Simulation summary

We ran r2SCAN on LiSr2TaN3F (space group Pbca) and found that its electron effective mass me* along the b direction is 1.4 m_0, its electron effective mass along [100] is 2.3 m_0 and its electron effective mass me* along the c direction is 25 m_0.
We ran r2SCAN on Ba10YBi9O30 (space group P-1) and found that its electron mass 16° off the a-axis is 0.33 m_0, its electron effective mass at 14° from the b axis is 1.4 m_0 and its electron effective mass at 13° from the normal to the ab plane is 3.5 m_0.
We ran r2SCAN+rVV10 on C19H18OS (space group P-1) and found that its me* (18° from [11−1]) is 2.2 m_0, its me* (7° from [111]) is 6.1 m_0 and its me* (26° from [1−10]) is 21 m_0.
When TlRhF5 (space group C2/c) is calculated with r2SCAN, the effective mass of electrons in the [101] direction is 20 m_0 and the electron effective mass me* along the b direction is 35 m_0.
We ran r2SCAN+rVV10 on LaPaSe4 (space group P4/mmm) and found that its effective mass of electrons in the (001) plane is 2.8 m_0 and its electron effective mass me* along the c direction is 3.2 m_0.
We ran r2SCAN+U on AcNiRhO6 (space group P312) and found that its effective mass of electrons in the (001) plane is 6.8 m_0.
We ran r2SCAN+rVV10 on CeYBr6 (space group C2/m) and found that its effective mass of electrons in the [101] direction is 5.0 m_0 and its effective mass of electrons in the [10−1] direction is 40 m_0.
We ran r2SCAN on SrLaO2(O2) (space group Cm) and found that its electron mass 18° off the a-axis is 2.5 m_0, its electron effective mass at 18° from the normal to the ab plane is 4.6 m_0 and its electron effective mass me* along the b direction is 5.6 m_0.